{"formula": "m-hafnia", "case": "defect pair of Ba incorporated on the Hf sublattice and Ba incorporated on the Hf sublattice (BaHf–BaHf), charge -1, spin 1/2, about C1 symmetry, nucleus: Ba with 10 O at 2.32 to 3.31 Å, part of the defect, 2.45 Å from the atom with the most spin", "xc": "PBEsol on HSE06 geometries", "remark": "this charge is never the stable one", "e²qQ/h of ¹³⁷Ba [MHz]": -108, "atomic spin population (Voronoi partitioning) [electrons]": 0.025}